DFT results

Within DFT-HSE06, a complex of H at an interstitial site and Be at the Al position (H_{i}–Be_{Al}) in wurtzite AlN (charge -1, spin 1/2, about Cs symmetry, nucleus: Be with 4 N at 1.81 to 1.86 Å, part of the defect, 2.37 Å from the atom with the most spin) (remark: this charge is never the stable one) is found to have a principal ⁹Be hyperfine coupling smallest in magnitude of -0.33 MHz, an intermediate-magnitude principal ⁹Be hyperfine value of -0.80 MHz and a principal hyperfine value of Be-9, largest in magnitude of -1.93 MHz.

Be at the Ga position (Be_{Ga}) in wurtzite GaN (charge 0, spin 1/2, about C3v symmetry, nucleus: Be with 3 N at 1.71 Å, part of the defect, 2.65 Å from the atom with the most spin) was studied in DFT-HSE06, where its principal ⁹Be hyperfine coupling smallest in magnitude equals 0.26 MHz, its intermediate-magnitude principal ⁹Be hyperfine value equals 1.96 MHz and its principal hyperfine value of Be-9, largest in magnitude equals 1.96 MHz.